Crystal	Space group	System	Method	Remark	Result
SnS	P4/nmm	(001) surface, 11.5 Å film	PBEsol	doubtful: the reference from which the result counts may be unsound	surface energy σ 0.1 J/m^2
MnCo2Ga4	P4/mmm	neutral Mn vacancy, 28-atom cell, from the pure elements	r2SCAN	doubtful	E_f 0.7 eV
TaW2Mo2Si10	I4/mmm	Sb substituting for Si (next to 1 Mo, 5 Si and 4 W), 2.5% Sb	PBEsol	-	mean density of states in a window of roughly ±0.4 eV centred on EF 0.177 states/eV per atom
In2MnZr2S6	C2/m	(010) surface, 5.4 Å film	AM05	not the ground state	maximum spin magnetic moment on a single atom 3.782 μB
PbGaF5	C2/c	-	DD-RSH-CAM	-	calculated bandgap 8.1 eV
rock-salt HfN	Fm-3m	Ga substituting for Hf, 1 in 16	LDA	-	mean density of states in a window of roughly ±0.4 eV centred on EF 0.302 states/eV per atom
hexagonal InMg3	P6_3/mmc	point defect Ge_In, 1 in every 12 substituted	rVV10	doubtful: it includes the strain energy of another functional's geometry	ΔE_sub 0.0 eV
monoclinic BiSb3TeS5	Pm	-	PBEsol	-	D_calc 5.560 g/cm^3; average nearest-neighbor distance 2.627 Å; a-axis lattice constant 11.51 Å; cell length b 3.926 Å; c-axis lattice parameter 11.85 Å; β angle of the conventional unit cell 105.9 degrees
monoclinic Bi2Sb2Se3Te3	P2/m	sheet, number of layers: 2	r2SCAN	-	electron affinity (EA) 4.8 eV
Ti3Rh4Au	R-3m	(10-10) surface, 3.8 Å film	r2SCAN	-	average nearest-neighbor distance 2.426 Å; film thickness measured between the outermost atomic centers 2.897 Å; smallest interatomic separation 2.119 Å
rhombohedral HfAs	R3m	point defect Ta_Hf (site 2 of 2), 1 in every 14 substituted	r2SCAN+SOC	doubtful: it includes the strain energy of another functional's geometry	ΔE_sub 1.7 eV
rhombohedral SnHfCd2O6	R3	neutral point defect Li_i, pure-element reservoirs, 30-atom supercell	MACE-MPA-0 (machine-learned potential)	-	E_f -0.4 eV
Ba8Sr2Ca	P-1	-	AM05	-	mean density of states in a window of roughly ±0.4 eV centred on EF 1.061 states/eV per atom
YMoW3Cu3O12	R-3	-	HSE03	doubtful: differences from other cells or methods may come from unequal k-meshes, smearings or other settings	maximum spin magnetic moment on a single atom 1.714 μB
orthorhombic GaHf5	Cmmm	(0 1 0) surface, 6.5 Å thick film	r2SCAN	-	surface energy σ 2.1 J/m^2
hexagonal CoNi3	P6_3/mmc	-	MACE-MPA-0 (machine-learned potential)	-	formation enthalpy 0.0 eV per atom
orthorhombic AuAgBa4O6	Cmcm	point defect S_O (site 3 of 3), 1 in every 12 substituted	HSE06	doubtful: it includes the strain energy of another functional's geometry	ΔE_sub 1.0 eV
MgScCu4	F-43m	neutral Mg vacancy, 48-atom cell, from the pure elements	PBEsol	-	E_f 2.0 eV
2H-vanadium(IV) selenide	-	sheet, 1-layer-thick film	HSE06+D3(BJ)	-	maximum spin magnetic moment on a single atom 1.369 μB
La2Mn2CGe2	C2/m	neutral Mn-on-Ge antisite, 28-atom cell	r2SCAN+rVV10	-	mean density of states in a window of roughly ±0.4 eV centred on EF 0.689 states/eV per atom; spin polarization ratio near the Fermi energy -12.50 %; net magnetic moment of the simulation cell (spin only) 27.73 μB; maximum spin magnetic moment on a single atom 3.672 μB
trigonal GaCu4Pd7	P-3m1	-	r2SCAN+rVV10	-	mean density of states in a window of roughly ±0.4 eV centred on EF 0.547 states/eV per atom
trigonal NiCo2TaSi5	P3m1	-	PBEsol	-	lowest q = 0 optical phonon frequency ν_opt (minus sign if imaginary) 83.67 1/cm
TiNbWAl	F-43m	(110) surface, 4.5 Å film	PBEsol	-	surface energy σ 2.3 J/m^2
monoclinic NiCu5Ag2Ru4	Cm	-	HSE06	-	mean density of states in a window of roughly ±0.4 eV centred on EF 0.659 states/eV per atom
tetragonal Hf3Te	I-4	-	PBEsol	-	formation enthalpy -0.4 eV per atom
Mg2CdZn2Te5	I-4m2	(100) surface, 4.4 Å film	TM	-	E_vac − E_VBM 5.5 eV
rhombohedral RuBi2CaO6	R3	point defect Pb_Bi (site 1 of 2), 1 in every 6 substituted	PBEsol	-	mean density of states in a window of roughly ±0.4 eV centred on EF 0.334 states/eV per atom; spin polarization ratio near the Fermi energy -58.22 %; net magnetic moment of the simulation cell (spin only) 6.999 μB; maximum spin magnetic moment on a single atom 1.387 μB
orthorhombic MgGeP2 (magnesium germanium diphosphide)	Fdd2	-	HSE06	-	optical absorption threshold at 10 per micron 3.070 eV; reflectivity at 589 nm 25.60 %; optical constant n at 589 nm 3.048; extinction coefficient k at 589 nm 0.000; optical constant n at 193 nm 2.140; extinction coefficient k at 193 nm 2.400
cubic GaCu2Zr	Fm-3m	-	r2SCAN+D3(BJ)-ATM	-	mean density of states in a window of roughly ±0.4 eV centred on EF 0.282 states/eV per atom
Ca2AgCu4As3	P-4m2	-	r2SCAN	-	mean density of states in a window of roughly ±0.4 eV centred on EF 0.274 states/eV per atom
orthorhombic InAuSr	Pnma	(0 1 0) surface, 7.1 Å thick film	PBEsol	-	surface energy σ 0.9 J/m^2
rhombohedral GaIn3P2As2	R3m	point defect Se_P (site 1 of 4), 1 in every 12 substituted	PBEsol+D3(BJ)	-	calculated energy gap between occupied and unoccupied states 0.000 eV